Calculated properties

When the P_Ge defect in α-quartz GeO2 (charge +1) is calculated with r2SCAN, the average Bader charge of 4 O atoms 1.5 Å from the defect center is -1.45 e, the average Bader charge of 4 Ge atoms 3.1 Å from the defect center is 2.54 e, the average Bader charge of 4 O atoms 3.4 Å from the defect center is -1.25 e, the average Bader charge of 2 O atoms 3.6 Å from the defect center is -1.26 e and the O Bader charge (one atom, 4.0 Å from the defect center) is -1.25 e.

When a C_O-N_O pair in monoclinic ZrO2 [No. 14] (charge +1, on the O site with 3 Zr at 2.05 to 2.16 Å) is calculated with r2SCAN, the O Bader charge (one atom, 3.0 Å from the defect center) is -1.34 e, the Zr Bader charge (one atom, 3.1 Å from the defect center) is 2.62 e, the O Bader charge (one atom, 3.2 Å from the defect center) is -1.29 e, the O Bader charge (one atom, 3.4 Å from the defect center) is -1.36 e, the O Bader charge (one atom, 3.5 Å from the defect center) is -1.31 e and the O Bader charge (one atom, 3.6 Å from the defect center) is -1.31 e.

We ran r2SCAN on r2SCAN+rVV10 geometries on a surface O atom (bonded to H and Al, and to Hf of the adsorbate; 0.1 Å below the adsorbate-free surface's top heavy atom) beside the adsorbed product of the step O-H* + HfCl4 → O-HfCl3* + HCl on amorphous Al2O3 with 7.2 OH per nm² (coverage 0.90 per nm²) (remark: one small patch, and a learned potential made the glass; the surface is metastable, as it has a lower form; the product may have lower forms) and found that its ground-state QTAIM charge of O is -1.40 e and its Bader atomic charge q(O) in the core-hole final state, hole charge counted is -0.82 e.

When an O atom (in C8H21HfN2O2; bonded to H and C; accepting 2 H bonds from O, donating an H bond to O) of the adsorbed product of the step O-Hf(NEtMe)3* + glycol → O-Hf(NEtMe)2(OCH2CH2OH)* + HNEtMe (earlier: Hf(NEtMe)4 binds at O-H and loses NEtMe as HNEtMe) on α-cristobalite SiO2(101) with 4.9 single silanols per nm² (coverage 0.61 per nm²) is calculated with r2SCAN on r2SCAN+rVV10 geometries (remark: the product may have lower forms), the ground-state QTAIM charge of O is -1.23 e, the Bader atomic charge q(O) in the core-hole final state, hole charge counted is -0.85 e and the increase in the adsorbate's Bader electron population with the core hole (an overestimate of the charge transfer) is 0.14.

We ran r2SCAN on r2SCAN+rVV10 geometries on a surface O atom (bonded to 3 Ti; accepting an H bond from N; 0.1 Å below the adsorbate-free surface's top heavy atom) beside reacted trimethyl(pyrrolidino)silane (turned into C7H18NSi (with H from the slab, with no bond to the surface)) on (111) surface of TiN with a full oxygen overlayer where the next nitrogen layer would lie and hydrogen on every third oxygen atom (coverage 1.08 per nm²) (remark: an idealized termination; other products may be lower; the hole is probably overscreened in this small cell) and found that its Bader atomic charge q(O) in the core-hole final state, hole charge counted is -0.83 e.

We ran r2SCAN on r2SCAN+rVV10 geometries on an O atom (bonded to H and C, and to Si of the surface) of intact adsorbed EtOH on bare Si(100), with buckled dimers (p(2×2)) (coverage 0.85 per nm²) and found that its ground-state QTAIM charge of O is -1.29 e, its Bader atomic charge q(O) in the core-hole final state, hole charge counted is -0.94 e and its increase in the adsorbate's Bader electron population with the core hole (an overestimate of the charge transfer) is 0.26.

We ran r2SCAN on an In_Sn-H_i pair in cassiterite (SnO2) (charge 0, atom: O with 1 H at 0.98 Å, 2 Sn at 2.15 to 2.17 Å and 1 In at 2.29 Å, 1.0 Å from the defect) and found that its O Bader charge q (ground state) is -1.32 e and its Bader charge difference Δq of O (defective minus pristine crystal) is -0.03 e.

When a vacancy of O next to a vacancy of O in HfZrO4 [Pc] (polar orthorhombic phase, Hf and Zr in alternate (001) planes, charge 0, on the O site with 2 Hf at 2.12 to 2.24 Å and 2 Zr at 2.15 to 2.26 Å) is calculated with r2SCAN (remark: the vacancy's electrons may be shared out unevenly), the O Bader charge (one atom, 3.0 Å from the defect center) is -1.34 e, the Hf Bader charge (one atom, 3.1 Å from the defect center) is 2.47 e, the Hf Bader charge (one atom, 3.2 Å from the defect center) is 2.41 e, the Zr Bader charge (one atom, 3.4 Å from the defect center) is 2.52 e, the O Bader charge (one atom, 3.5 Å from the defect center) is -1.33 e and the average Bader charge of 3 O atoms 3.9 Å from the defect center is -1.34 e.